Computed values

Task: estimate the r2SCAN+SOC result for the (10-10) surface plane of Rh3ZrGe2 (P63/mmc, hexagonal) (7.3-Å-thick slab).
Answer: calculated band gap 0.00 eV